Q: What does r²SCAN+rVV10 give for a surface Mg atom (bonded to 5 O, and to Cl of the adsorbate; level with the adsorbate-free surface's top heavy atom) beside the adsorbed product of the step Si2Cl6 → SiCl3* + SiCl3* (SiCl3 = trichlorosilyl) on pristine MgO (100) facet (adsorption density 0.71 nm⁻²) (remark: the product may have lower forms)?
A: The distance from Mg to its nearest bonded O neighbour is 1.98 Å, the d_max(Mg–O) is 2.26 Å and the magnesium–chlorine bond distance to the adsorbate is 2.68 Å.

Task: estimate the HSE06 on r²SCAN geometries result for an O atom (bonded to 3 In and 1 Ga; 3.91 Å from the defect) at an O vacancy (charge +2; the missing O was bonded to 3 In and 1 Ga; nearest metals Ga at 2.3 Å, In at 2.3 Å, In at 2.4 Å, In at 2.7 Å and Ga at 2.9 Å) in a-In-Ga-O (cation ratio In:Ga = 1:2) (remark: such values missed their lab check; a learned potential made the glass).
Answer: ¹⁷O quadrupolar coupling constant C_Q -3.30 MHz

Task: estimate the LAK with a full core hole on r²SCAN geometries result for an O atom (neighbours In at 2.10 Å (which has 5 O), In at 2.13 Å (6 O), Zn at 2.14 Å (5 O), In at 2.18 Å (5 O)) in a-In-Zn-O (cation ratio In:Zn = 5:1) (no defects, quench #7, broadening = 1 eV, energy calibrated to expt. ZnO peak) (remark: such values missed their lab check; a learned potential made the glass).
Answer: O K-edge absorption threshold (taken at a cross-section of 0.25 Mb) 531.49 eV, centroid energy of the O K-edge absorption spectrum between 528 and 548 eV 538.71 eV, O K-edge XANES peak energy (peak 1 of 4) 532.8 eV, energy of the 2nd of 4 peaks in the O K-edge XANES 536.4 eV, O K-edge photoabsorption peak location (no. 3 of 4) 539.7 eV and O K-edge XANES peak energy (peak 4 of 4) 546.7 eV

Task: estimate the PBEsol on HSE06 geometries result for an osmium-for-gallium substitution in beta-Ga₂O₃ [C2/m, No. 12] (charge +2, spin 3/2, on the Ga site with 6 O at a mean 2.00 Å, about Cs symmetry, nucleus: Ga with 4 O at 1.81 to 1.93 Å, 3.47 Å from the atom with the most spin, mean of 2 alike).
Answer: ⁶⁹Ga quadrupole coupling constant 28.0 MHz and site spin magnetisation (Voronoi-cell integration) 0.005 electrons

Q: What does detailed balance with unit sticking on optB88-vdW//rev-vdW-DF2 give for CH3 adsorbed on Al-terminated NiAl(100) (remark: the same calculation in rev-vdW-DF2 missed its lab check on binding energies)?
A: The log10 of the desorption rate constant in s⁻¹ at 200 °C is -12.2, the log10 of the desorption rate constant in s⁻¹ at 300 °C is -7.4 and the log10 of the desorption rate constant in s⁻¹ at 400 °C is -4.1.

Task: estimate the r2SCAN result for manganese hopping between interstitial positions in AlV₂C [P6₃/mmc, No. 194].
Answer: magnetic moment of Mn at the transition state 2.76 μ_B, relaxation volume at the saddle point 14.7 Å3, minimum Mn-Al distance at the transition state 2.18 Å and minimum Mn-V distance at the transition state 2.58 Å

Q: What does PBE0-D3(BJ) on r²SCAN+rVV10 geometries give for the reaction Se-Se + H2O → Se-OH + H-Se of one molecule with one Se-Se bond in amorphous As2Se3 (at one 2.36 Å bond picked for a low transition state, with the attacked Se bonded to 1 Se and 1 As, and the leaving Se to 1 Se and 1 As at an angle of 99° to the bond) (remark: the same calculation in r2SCAN+rVV10 missed its lab check on reaction energies; a learned potential made the glass)?
A: The reaction energy relative to the gas-phase molecule and the pristine glass (negative = exothermic) is 1.02 eV.

Task: estimate the r²SCAN+rVV10//rev-vdW-DF2 result for Si₂H₆/NiSi(010) (Ni/Si-terminated, axis convention b < a < c) (remark: the same calculation in rev-vdW-DF2 missed its lab check on binding energies; an adsorbate has partly split).
Answer: free energy of adsorption with harmonic vibrational contributions at 200 °C and 10 Pa -0.45 eV, free energy of adsorption with harmonic vibrational contributions at 300 °C and 10 Pa -0.18 eV and free energy of adsorption with harmonic vibrational contributions at 400 °C and 10 Pa 0.09 eV

Q: What does r²SCAN+rVV10 give for tetragonal (P42/nmc) Hf0.5Zr0.5O2 with La on 6.25% of the cation sites and H on 3.12% of the anion sites (stress-free, one quasi-random Hf15Zr15La2O62H2 cell) (remark: this method missed its lab check; linear only in small fields)?
A: The mean static dielectric constant at fixed strain is 69.9, the smallest principal static relative permittivity, strain-clamped is 20.9, the intermediate principal low-frequency dielectric constant at constant strain, ionic plus electronic is 65.4 and the maximum principal static dielectric constant, strain-clamped is 123.5.

Q: What does r2SCAN give for an O vacancy with added 2 H near the interface of orthorhombic Hf0.5Zr0.5O2(100) on amorphous SiO2 (5.9 Å into the orthorhombic Hf0.5Zr0.5O2 from interface 1) (remark: one site in one model; a broken-symmetry spin state; not checked against measurements)?
A: The energy required to remove 2 H as free atoms, with the charge staying at -2 is 5.95 eV.

Task: estimate the PBEsol on HSE06 geometries result for interstitial iridium in GaAs (charge +2, spin 1/2, about Cs symmetry, nucleus: As with 4 Ga at 2.45 to 2.46 Å, 6.16 Å from the atom with the most spin, mean of 2 alike) (remark: the isotropic part lacks core polarization; in a test radical the isotropic part was over 25% off the all-electron value).
Answer: ⁷⁵As isotropic hyperfine coupling constant a_iso 44.6 MHz and b(⁷⁵As) (anisotropic hf term, A∥ = a + 2b) 6.13 MHz

Q: What does r2SCAN give for Si₄O₅N₂/Si(001) interface with a nearby oxygen vacancy (4.7 Å into the amorphous Si4O5N2 from interface 1, total charge 0, reaction: among the atoms of Si-Si + HF, a step that breaks F-H and forms Si-H and Si-F) (remark: one path at one site in one model; the start is hardly a minimum; may include a change elsewhere in the stack; the reactants have a lower arrangement; the products have a lower arrangement; not checked against measurements)?
A: The ΔE_rxn is -4.06 eV.

Task: estimate the RPBE on r²SCAN geometries result for vacancy-mediated migration of rhodium in Ta [Im3̄m, No. 229] (substitutional on the Ta site, paired with V_Ta) (remark: not checked against measurements).
Answer: migration energy for three-dimensional diffusion 1.60 eV, highest saddle-point energy for solute jumps, relative to the most stable solute–vacancy pair 1.60 eV and solute–vacancy binding energy (positive = attractive) 0.29 eV

Task: estimate the PBEsol on rescaled r²SCAN geometries result for (110) cleavage through a layer of interstitial H in InP [F4̄3m, No. 216] (2.03 H/nm² (1 per 2 in-plane primitive cells), charge-neutral cell, cleaved between planes 2.09 Å apart, In and P in the outermost layer of both faces) (remark: not checked against measurements; may be of another magnetic state).
Answer: change in relaxed ideal work of fracture per H atom (energy at the new surface minus that in the bulk, negative if embrittling) -1.19 eV, change in relaxed work of separation ΔW_sep/W_sep,0 relative to the pure crystal -28.3 % and relaxed cleavage energy (sum over both faces) 0.990 J/m²

Task: estimate the HSE06 result for an O vacancy near the interface of monoclinic ZrO₂(001) on amorphous SiO₂ (at a depth of 0.6 Å in amorphous SiO₂ from interface 2, with 1 Si and 1 Zr nearest neighbors) (remark: one site in one model; a metastable level; this method missed its lab check; includes rebonding).
Answer: E_opt(+1→0) above the valence-band top of monoclinic ZrO₂ 5.00 eV, E_relax after vertical transition (+1 → 0) 1.78 eV, E_opt(0→+1) above the valence-band top of monoclinic ZrO₂ 1.44 eV, E_relax after vertical transition (0 → +1) 1.78 eV and offset ΔQ of the potential energy minima in the configuration coordinate diagram, +1/0 5.4 amu^½ Å

Task: estimate the PBEsol result for the band of the O-H stretch of hydrogen-bonded OH bonded to two Zn (the lower in wavenumber of 2 such; one mode per cell) at the reacting site after the step O-MoO2Cl* + H2O → O-MoO2(OH)* + HCl (earlier: MoO2Cl2 binds at O-H and loses Cl as HCl) on amorphous InGaZnO4 with 6.9 OH per nm² (1.2 nm² cell) (remark: not checked against measurements; one small patch, and a learned potential made the glass; the product may have lower forms).
Answer: surface-normal component of the infrared intensity per cell 2.8 km/mol

Q: What does RPBE at r²SCAN's lattice give for the nitrogen-yttrium pair (N_O–Y_Zr) in ordered Hf₀.₅Zr₀.₅O₂ [Pc, No. 7] (polar orthorhombic phase, alternating Hf and Zr (001) planes, 0 charge state, 3-fold coordinated O site, C1 symmetry)?
A: The N–O bond length at the defect is 1.554 Å.

Task: estimate the RPBE//r²SCAN+rVV10 result for the etch step (*C)2(*CH)CH + H2O(g) → (*C)2CH(OH) + *CH2 (H2O breaking the C-C dimer bond) on H-terminated diamond(100)-(2×1), one H per dimer atom (supercell cross-section 1.01 nm²) (remark: not checked against measurements).
Answer: adsorption energy of the pre-reaction complex (negative if exothermic) 0.06 eV and reaction energy from separated reactants to product 2.38 eV

Task: estimate the r2SCAN result for ZnTe (F-43m) with Cl on 1.56% of the Te sites (2.8×10²⁰ cm⁻³) (periodic array of neutral dopants, at the undoped r2SCAN+rVV10 lattice, no spin-orbit coupling) (remark: the same calculation in HSE06 missed its lab check).
Answer: calculated change in E_g with doping (host-like valence edge to host-like conduction edge) -0.180 eV

Task: estimate the PBEsol on HSE06 geometries result for a technetium-for-indium substitution in bixbyite In₂O₃ (charge +3, spin 1/2, on the In site with 6 O at a mean 2.19 Å, about C2 symmetry, nucleus: In with 5 O at 2.08 to 2.20 Å, 3.48 Å from the atom with the most spin, mean of 2 alike) (remark: the isotropic part lacks core polarization).
Answer: isotropic hyperfine coupling constant a_iso for ¹¹⁵In 26.4 MHz and anisotropic ¹¹⁵In hyperfine interaction constant b (A∥ = a + 2b) 0.71 MHz

Task: estimate the LC-ωPBE-D3(BJ)/SMD//B3LYP-D4 result for the aqueous cleavage of the Si-O bond of Si(OH)3-OB(OH)3⁻ (a cluster model of borosilicate glass) by F⁻ with NH4⁺ (3 extra explicit H2O, [preassociated etchant] = 1 M, associative mechanism) (remark: this method missed its lab check).
Answer: ΔG‡ at 25 °C (maximum rise in G from the reactants or any prior minimum) 54.9 kJ mol⁻¹ and log10 of the Eyring rate constant per bond (s⁻¹) at 25 °C and 1 M preassociated etchant 3.2

Task: estimate the PBEsol result for HfO₂:(La,H) in the polar Pca2₁ phase, 3.12% cation-site La and 1.56% anion-site H (no applied stress, random alloy modelled by one Hf₃₁LaO₆₃H SQS, single-domain, axis convention: 1 the longest axis, 3 parallel to P on the fluorite-referenced branch) (remark: not checked against measurements).
Answer: C11 375 GPa, C22 387 GPa, C33 377 GPa, C23 130 GPa, C13 115 GPa and C12 149 GPa

Q: What does HSE06 give for interstitial H near the interface of Si3N4 on GaN(1-100) (4.6 Å into the amorphous Si3N4 from interface 2, bonded to 1 N at charge +1, bonded to 1 Si at charge -1) (remark: one site in one model; a metastable level; this method missed its lab check; includes rebonding)?
A: The vertical CTL from q = -1 to q = 0 with respect to the GaN VBM is 1.02 eV, the E_relax after vertical transition (-1 → 0) is 0.57 eV and the offset ΔQ of the potential energy minima in the configuration coordinate diagram, 0/-1 is 5.3 amu^½ Å.

Q: What does ωB97M-V//ωB97X-D3(BJ) give for the gas-phase dissociative ionization e⁻ + Hf(iPr)(NMe2)3 → Hf(iPr)(NMe2)2 + NMe2⁺ (rearranged) + 2 e⁻ (remark: not checked against measurements)?
A: The E_th (thermochemical, 0 K) is 10.08 eV.

Q: What does HSE06 give for Y on Al's site next to Zr on Al's site in alpha-Al2O3 [R-3c] (charge -1, spin 1, about C1 symmetry, nucleus: Al with 6 O at 1.73 to 2.05 Å, 3.64 Å from the atom with the most spin) (remark: the isotropic part lacks core polarization)?
A: The ²⁷Al isotropic hyperfine coupling constant is 9.87 MHz and the ²⁷Al anisotropic hyperfine constant b (A∥ = a + 2b) is 0.68 MHz.

Task: estimate the PBEsol ΔSCF on r²SCAN+rVV10 geometries result for a surface Zn atom (bonded to 3 O, and to N of the adsorbate; level with the adsorbate-free surface's top heavy atom; one of 2 alike) beside the adsorbed product of the step Zr(NMe2)4 → Zr(NMe2)3* + NMe2* on bare (101̄0) facet of hexagonal wurtzite ZnO (adsorption density 0.75 nm⁻²) (remark: its lab check passed, but had no case like this; the product may have lower forms).
Answer: Zn 2p3/2 binding energy shift relative to the substrate peak 0.50 eV

Q: What does r2SCAN give for a single H substituting for one O in amorphous In–Ta oxide of composition In:Ta = 5:1 (E_F = CBM, chemical-potential references ½O₂, ½H₂) (remark: a learned potential made the glass; not checked against measurements; single trapped electrons weren't searched, and may be lower in hybrids)?
A: The σ(E_f) over sites, q = +1 is 0.49 eV.

Q: What does r²SCAN ΔSCF give for an O atom (neighbours In at 2.07 Å (which has 5 O), In at 2.13 Å (5 O), In at 2.17 Å (5 O), In at 2.42 Å (6 O); 3.99 Å from the defect) at an O vacancy (charge +2; the missing O was bonded to 2 In and 1 Zn; nearest metals Zn at 1.5 Å, In at 2.1 Å, Zn at 2.7 Å, In at 2.9 Å and Zn at 3.1 Å) in a-In-Zn-O (cation ratio In:Zn = 2:1) (remark: not checked against measurements; a learned potential made the glass; without the cell's charged background, about 0.2 eV higher per unit of positive charge)?
A: The O 1s XPS binding energy shift vs. the mean over O atoms in the defect-free film is -0.20 eV.

Task: estimate the r²SCAN+rVV10 result for the reaction O-In(NMe2)2* + H2O → O-In(NMe2)(OH)* + HNMe2 (co-reactant's ligand exchange; following O-H* + In(NMe2)3 → O-In(NMe2)2* + HNMe2; the grafted In is bonded to one O and one OH of the surface) on hydroxylated rutile SnO₂(110) with 4.7 terminal OH and 4.7 μ-OH per nm² (periodic surface cell, 1.29 nm²) (remark: this method missed its lab check on barriers; sensitive to the slab's thickness; the starting fragment isn't quite the equation's).
Answer: barrier height referenced to the adsorbed state 0.51 eV, apparent activation energy (TS relative to the separated reactants) -0.51 eV, activation energy of the reverse reaction starting from the adsorbed products 0.64 eV and overall barrier height, largest energy difference between any state and a later, higher one, counting desorption 0.90 eV

Task: estimate the r²SCAN on HSE06 geometries result for Ag on Al's site in wurtzite AlN [P63mc] (charge 0, spin 1, about C1 symmetry, nucleus: Ag with 4 N at 2.12 to 2.17 Å, part of the defect, 2.17 Å from the atom with the most spin) (remark: transition-metal guests' couplings missed their lab check; the orbital term is left out, and may be large).
Answer: anisotropic ¹⁰⁷Ag hyperfine constant b (A_∥ = a + 2b) 5.91 MHz

Q: What does r2SCAN give for cobalt hopping between interstitial positions in Ni₂Si [Pnma, No. 62] (short axis b, intermediate axis a, long axis c) (remark: not checked against measurements)?
A: The diffusion barrier along [010] is 0.48 eV, the migration energy for three-dimensional diffusion is 0.52 eV, the formation energy of the highest transition state for Co migration, referenced to bulk Co is 4.02 eV, the true interstitial energy above the ground-state configuration on a host lattice site is 0.10 eV and the interstitial migration energy E_m along a path that never takes a substitutional site is 0.52 eV.

Task: estimate the r²SCAN+rVV10 result for an unsupported 6-cation-layer Hf₀.₅Zr₀.₅O₂ (101) slab cleaved from the tetragonal P42/nmc phase (indexing cell 3.6 × 3.6 × 5.2 Å, Hf–Zr alternating-plane order, bare faces, 2 Ga-for-Hf and 1 O vacancy per 45 Å² cell, dopants in the surface cation layer) (remark: this method missed its lab check; the doped film is only metastable; the doped film is only metastable with the dopants in the middle).
Answer: E_seg(Ga) vs. slab center, negative means segregation is favored -0.662 eV per Ga